Calculated properties

Y3CoAl3Si2 (P-62m) by PBEsol -> C33 190.8 GPa, C44 106.9 GPa, ν (Hill average) 0.196, polycrystalline longitudinal sound velocity 6.660 km s⁻¹, polycrystalline shear wave velocity 4.095 km s⁻¹, Debye temperature (elastic) 510.1 K
Pb₂ZnS₃ (C2/m, monoclinic) by HSE06 -> mean atomic volume 24.1 Å^3/atom